[PET-OMat-S (machine-learned potential)] zincblende GeC (F-43m, cubic): alloy formation energy referenced to the Fd-3m phases of carbon and germanium = 366.4 meV per atom
[LAK] GeC7 (P-43m) (remark: doubtful: it includes the strain energy of another functional's geometry): alloy formation energy referenced to the Fd-3m phases of carbon and germanium = 738.7 meV per atom
[PBEsol] Ge7C (P-43m, cubic) (remark: doubtful: it includes the strain energy of another functional's geometry): alloy formation energy referenced to the Fd-3m phases of carbon and germanium = 312.2 meV per atom
[PBEsol] Ge5C3 (P-43m, cubic): alloy formation energy referenced to the Fd-3m phases of carbon and germanium = 618.4 meV per atom